Simulation summary

trigonal Mo$_2$CrTiN$_4$ (space group No. 164)
functional: HSE12s
K$_0$: 342 GPa